DFT results

GaInZnO$_{4}$ (R3m), tungsten substituting for indium, ordered cell, q = +3, no phonon-electron scattering, n$_{def}$ = 1e20 cm⁻³, isotropic average by PBEsol (partly with r2SCAN force constants) + T-matrix and Boltzmann transport (remark: the same calculation in r2SCAN missed its lab check on dopants that give free carriers; the change in the bonds probably reaches beyond the atoms calculated; the real, disordered material conducts heat much less well) → lattice thermal conductivity at 300 K (with only the defect's mass change) 21.5 W/(m K)